DFT results

Formula	Space group	Case	Functional	Remark	Result
TaSi2	P6222, #180	site-exchange disorder, long-range order parameter 0.90, where 1 is ordered and 0 random, atoms at rest, averaged over directions	PBEsol + Kubo-Greenwood	not checked against measurements	ρ_res 136 micro-ohm cm
the gas-phase dissociation BMe2(NMe2)⁺ → BMe(NMe2)⁺ + CH3	-	-	ωB97M-V//ωB97X-D3(BJ)	not checked against measurements	D(0 K) 1.56 eV
bare C54-TiSi2(001)	-	surface Ti atom (bonded to 8 Si, and to Br of the adsorbate; 0.1 Å above the adsorbate-free surface's top heavy atom) beside reacted HBr (split into Br (on Ti) and H (on Si and Ti)), coverage 0.64 per nm²	PBEsol ΔSCF on r2SCAN+rVV10 geometries	its lab check passed, but had no case like this; the thin slab distorts; the surface is metastable, as it has a lower form; its calibration, in a metal, may not carry over; other products may be lower	EB(Ti 2p3/2) (EF = 0, calibrated to one experimental line) 454.16 eV
amorphous Si3N4 surface with 4.3 NH2 nm⁻² and 4.3 NH nm⁻²	-	reaction NH2* + iPrOH → OiPr* + NH3 (iPrOH = isopropanol), 1.16 nm² cell, gas at 10 Pa	transition-state theory on r2SCAN+rVV10	this method missed its lab check on sticking probabilities; its edge-sharing tetrahedra may be unusually reactive; one patch of a glass that a learned potential made; the slab has a lower form; with estimated vibrations	log10 of the net rate per site in s⁻¹ at 150 °C, for this reaction in the absence of competing ones -9.3; log10 of the net rate per site in s⁻¹ at 250 °C, for this reaction in the absence of competing ones -7.7; log10 of the net rate per site in s⁻¹ at 350 °C, for this reaction in the absence of competing ones -6.6; log10 of the net rate per site in s⁻¹ at 450 °C, for this reaction in the absence of competing ones -5.8
bare (110) face of tungsten	-	MoCl5 adsorbed on a full inhibitor layer of isopropanol (bound by iPrOH → C3H7O* + ½ H2; 4.0 per nm²), less one molecule per cell,, 1.48 nm² cell, gas at 10 Pa	transition-state theory on r2SCAN+rVV10	not checked against measurements; with estimated vibrations	log10 of the fractional coverage of physisorbed or chemisorbed intact molecules in equilibrium with the gas at 400 °C, not counting reactions 0.0
complex of added fluorine and a trivalent silicon center (back-bonded to three C) near the interface in SiO2-covered 4H-SiC(1-100)	-	0.4 Å into the 4H-SiC from interface 2	DFT-r2SCAN	one site in one model; the site was built around H, so may be tight; a lower structure may be missing; not checked against measurements	passivation energy (negative if exothermic) relative to molecular F2, for EF at the 4H-SiC mid-gap -4.86 eV; passivation reaction energy (negative if exothermic) from HF, releasing 1/2 H2 (Fermi level at mid-gap of 4H-SiC) -2.05 eV
α-Al2O3	R-3c	interstitial Na, with the pure elements as reservoirs	r2SCAN with HSE06 band edges	a lower state may be missing; not checked against measurements	ΔHf (EF = E_VBM + Eg/2) 3.36 eV; energetically most favorable charge state, Fermi level halfway between VBM and CBM 1 e
initially bare Cu(111), after adsorbing 13.7 H per nm²	-	removal of one surface atom as CuH(g), 0.66 nm² cell	rev-vdW-DF2//r2SCAN+rVV10	not checked against measurements; an upper bound	minimum removal energy over the sites sampled, any ligands coming from the surface 3.80 eV
bare (111) face of platinum	-	reaction MoO2Cl2 → MoO2Cl* + Cl* at a full inhibitor layer of bis(dimethylamino)dimethylsilane (bound by SiMe2(NMe2)2 → SiC6H17N2* + ½ H2; 1.2 per nm²), 1.67 nm² cell	optB88-vdW//r2SCAN+rVV10	not checked against measurements; from a constrained structure, not a true saddle	ETS − E(separated reactants) -1.95 eV; change in transition-state energy due to the inhibitor (inhibited − uninhibited, most favorable site on each) -0.84 eV
bare (001)-oriented monoclinic WO3 surface	-	ordered monolayer of the sulfonic acid C18H38O3S (R-SO3H → RSO3* + H*, R = octadecyl, H* on a surface anion), 3.69 molecules per nm², 2 per cell	rev-vdW-DF2	not checked against measurements	SAM formation energy per molecule vs the unfunctionalized surface and gas-phase precursor (negative if exothermic) -2.71 eV; area-normalized reaction energy with respect to the uncoated substrate and the vapor (negative values favorable) -10.0 eV/nm²
polar orthorhombic (Pca21) HfO2 with uncompensated vacancies on 1.56% of the O sites	-	(111) film at +2% biaxial strain, Hf32O63 cell, single domain, axis 1 the long one and 3 along the polarization as counted from fluorite	DFT-r2SCAN	not checked against measurements	C44 89 GPa; C55 69 GPa; C66 117 GPa
near-interface Si dangling bond with two O and one Si back-bonds at SiO2 on Si(110)	-	1.4 Å into the amorphous SiO2 from interface 1, total charge 0, reaction: Si-H → bare Si + H in a nearby bond	HISS + transition-state theory with a kT/h prefactor	one path at one site in one model; the bonds that change differ from those named; a lower spin state wasn't relaxed; the same calculation in HSE06 missed its lab check	log10 of the ZPE-corrected forward rate constant in s⁻¹ at 125 °C -29.8; log10 of the ZPE-corrected forward rate constant in s⁻¹ at 400 °C -12.1; log10(k_reverse [s⁻¹]) at 125 °C, incl. ZPE 3.2; log10(k_reverse [s⁻¹]) at 400 °C, incl. ZPE 7.4
low-density amorphous InGaZnO4 (5.53 g/cm³)	-	Ga atom (bonded to 4 O at 1.81 to 1.86 Å) (the 3rd highest in coupling of 3 such), defect-free, quenched sample 1	LAK on r2SCAN geometries	such values missed their lab check; a learned potential made the glass	⁷¹Ga quadrupole coupling constant (C_Q) 10.1 MHz
AuAl	P21/m, #11	site-exchange disorder, long-range order parameter 0.00, where 1 is ordered and 0 random	DFT-PBEsol	the perfect host distorts too; the lattice partly rebuilt itself on relaxing; a cell changed shape, which a film might not allow; not fully relaxed	mass density 10.7 g/cm3; ΔV/V0 vs. the defect-free crystal with equal site count (uncertainty ≥ 0.5 percentage points) 2.3 %
CoCl2(10-14) slab with one more CoCl2 unit	-	reaction Co* + pyridine(g) → Co(py)* (py = pyridine) at the added Co atom (originally bonded to 4 Cl), 1.49 nm² cell	r2SCAN+rVV10	not checked against measurements	energy change on ligand uptake -2.18 eV
a-Ga-Zn-O (cation ratio Ga:Zn = 1:2)	-	Zn atom (bonded to 4 O; 3.83 Å from the defect) at an O vacancy holding one H (charge +1; as H on metal; the missing O was bonded to 4 Zn; nearest metals Zn at 1.8 Å, Zn at 2.0 Å, Zn at 2.5 Å, Zn at 3.0 Å and Ga at 3.0 Å)	LAK on r2SCAN geometries	such values missed their lab check; a learned potential made the glass	⁶⁷Zn quadrupolar coupling constant C_Q -6.1 MHz